Simulation summary

HSE06 gives calcium- and hafnium-codoped wurtzite GaN, with 8.33% and 8.33% of cation sites occupied, respectively (fully relaxed, single Ga₄₀Ca₄Hf₄N₄₈ SQS) (remark: not checked against measurements) an electromechanical coupling kt² of 3.6 %.
LAK gives Re₂P [Pnma] (after r2SCAN structural relaxation, unit cell with b < a < c) a product ρλ of resistivity and mean free path (constant mean free path, along a) of 17.6 ×10⁻¹⁶ Ω m², a product ρλ of resistivity and mean free path (constant mean free path, along b) of 12.5 ×10⁻¹⁶ Ω m², a product ρλ of resistivity and mean free path (constant mean free path, along c) of 11.2 ×10⁻¹⁶ Ω m² and a product ρλ of resistivity and mean free path (constant mean free path, from the conductivity's mean over directions) of 13.3 ×10⁻¹⁶ Ω m².
CCSD(T)//ωB97X-D3(BJ) predicts that the formation of the loosely bound complex BH(NH₃)⁻ and a free H atom by DEA to BH₂(NH₃) in the gas phase (remark: not checked against measurements) has a thermochemical threshold energy at 0 K of 4.27 eV.
r2SCAN+rVV10 gives the reaction Ti-O + H2O → Ti-OH + H-O of one molecule with one Ti-O bond in TiO₂ in the amorphous state (at one 1.82 Å bond picked for a low product, with the attacked Ti bonded to 5 O, and the leaving O to 2 Ti at an angle of 146° to the bond, in the product) (remark: a learned potential made the glass; other bonds change too; the attacked bond doesn't fully break) a Bader charge of the attacked Ti of 2.31 e, a Bader charge of the leaving O of -1.24 e, a Bader charge of the molecule's O of -1.27 e and a Bader charge of the transferred H of 0.66 e.
optB88-vdW//rev-vdW-DF2 gives CH₃CHC(O)CCHCHC* + O* → CH₃CC(O)CCHCHC* + OH* on Ir(111) (remark: not checked against measurements) a reaction energy (each species adsorbed separately) of 0.33 eV.
ωB97M-V//ωB97X-D3(BJ) gives the BH₂⁺ + NH₂ dissociation channel of isolated BH₂(NH₂)⁺ (remark: not checked against measurements) a dissociation energy at 0 K of 3.84 eV.
HSE06 on r2SCAN geometries gives an O atom (bonded to 3 In and 1 Ga; 3.02 Å from the defect) at an O vacancy holding one H (charge +1; as H on metal; the missing O was bonded to 3 In and 1 Ga; nearest metals In at 2.1 Å, In at 2.4 Å, In at 2.5 Å, Ga at 3.2 Å and Ga at 3.4 Å) in indium gallium oxide (amorphous, 3 In per 1 Ga) (remark: such values missed their lab check; a learned potential made the glass; includes a lasting rearrangement of the glass) a quadrupole coupling C_Q of ¹⁷O of -2.98 MHz.
transition-state theory on PBE0-D3(BJ) gives the gas-phase reaction SiH3(NMe2) + HF → SiH2F(NMe2) + H2 (remark: not checked against measurements; the barrier from the reactants' complex may be much higher) a log10 of the rate per molecule in s⁻¹ under 100 Pa of the co-reactant (200 °C) of -7.9, a log10 of the rate per molecule in s⁻¹ under 100 Pa of the co-reactant (300 °C) of -6.1 and a log10 of the rate per molecule in s⁻¹ under 100 Pa of the co-reactant (400 °C) of -4.8.
r²SCAN gives a Zn atom (bonded to 4 O; 3.40 Å from the defect) at interstitial H (charge -1; as H on metal; nearest metals Ga at 1.6 Å, Ga at 2.4 Å, Zn at 2.4 Å, Zn at 2.9 Å and In at 3.2 Å) in a-In–Ga–Zn–O with cation ratio In:Ga:Zn = 5:1:6 (remark: such values missed their lab check; a learned potential made the glass; usually not the lowest form at this charge) a quadrupole coupling C_Q of ⁶⁷Zn of 12.3 MHz and a field-gradient asymmetry η of 0.21.
r2SCAN on r2SCAN+rVV10 geometries gives a C atom (in C12H31N4W; bonded to 3 H and N; 0.6 Å above the adsorbate-free surface's top heavy atom; one of 3 alike) of reacted W(NtBu)2(NMe2)2 (turned into C12H31N4W (with H from the slab, on O)) on amorphous Al₂O₃ with 7.2 OH groups/nm² (θ = 0.45 nm⁻²) (remark: one small patch, and a learned potential made the glass; the surface is metastable, as it has a lower form; other products may be lower) a Bader charge of C (ground state) of 0.33 e, a Bader charge of C (with the core hole, counting its charge) of -0.78 e, an adsorbate's gain of Bader electrons with the core hole (which overstates the charge transfer) of 0.07 and a range of the initial-state C 1s shifts over the like atoms (highest less lowest) of 0.24 eV.
r2SCAN ΔSCF gives a Zn atom (neighbours O at 2.04, 2.04, 2.06, 2.25 and 2.30 Å; nearest metal In at 3.01 Å; 2.76 Å from the defect) at interstitial H (charge +1; as a hydroxyl; nearest metals Zn at 2.4 Å, In at 2.7 Å, In at 2.7 Å, Zn at 2.8 Å and In at 2.9 Å) in indium zinc oxide (amorphous, 2 In per 1 Zn) (remark: not checked against measurements; a learned potential made the glass; includes a lasting rearrangement of the glass; without the cell's charged background, about 0.2 eV higher per unit of positive charge) a core-level Zn 2p binding-energy shift (relative to its element's mean in the defect-free film) of 0.29 eV.
HSE06 gives interstitial N in diamond cubic silicon (charge 0, spin 1/2, about Cs symmetry, nucleus: Si with 4 Si at 2.36 to 2.45 Å, 5.66 Å from the atom with the most spin) (remark: the isotropic part lacks core polarization) a principal ²⁹Si hyperfine value (smallest in size) of -83.3 MHz, a principal ²⁹Si hyperfine value (middle in size) of -84.1 MHz and a principal ²⁹Si hyperfine value (largest in size) of -103 MHz.
HSE06 gives substitutional Rh on the In site in bixbyite indium sesquioxide (ground-state configuration in each charge state) (remark: the supercell may bias an open shell's anisotropy; not checked against measurements) a lowest principal value of the elastic dipole (positive if it expands the crystal) (charge +2, Fermi level at the valence band top) of -7.0 eV, a middle principal value of the elastic dipole (positive if it expands the crystal) (charge +2, Fermi level at the valence band top) of -4.1 eV and a highest principal value of the elastic dipole (positive if it expands the crystal) (charge +2, Fermi level at the valence band top) of -1.4 eV.
rev-vdW-DF2 gives Al(N(CH₃)₂)2F* → Al(N(CH₃)₂)2* + F* on the Al-terminated Al₃Ta(110) surface (remark: this method puts whole depositions too far uphill) a reaction energy (each species adsorbed separately) of 0.77 eV.
r²SCAN predicts that chlorine displaced off-center from the ruthenium lattice site in ruthenium monosilicide [Pm-3m] has a relaxation volume (216-site supercell) of 8.8 Å³, a distance from the defect atom to the nearest Ru atom of 2.32 Å, a displacement of the Cl defect atom from the center of its site of 0.78 Å and a Bader charge of the Cl defect atom of -1.02 e.
r²SCAN gives a Zn atom (bonded to 5 O at 1.97 to 2.12 Å) in a-In–Ga–Zn–O with cation ratio In:Ga:Zn = 1:4:1 (defect-free, melt-quenched sample 2) (remark: such values missed their lab check; a learned potential made the glass) a quadrupole coupling C_Q of ⁶⁷Zn of 14.6 MHz and a field-gradient asymmetry η of 0.64.